Calculated properties

At the LDA level, CuIn (P6_3/mmc, No. 194) (uniaxial strain ε = +1.5% along [1-100]) (remark: doubtful: the k-mesh, or the interpolation on it, may be too coarse; without LO-TO splitting) shows a highest-frequency Γ mode without LO–TO splitting of 264 cm-1.